DFT results

Be<sub>5</sub>STe<sub>4</sub> (R3m, #160), +1% biaxial strain parallel to (10-10) by HSE06 => calculated band gap 2.3 eV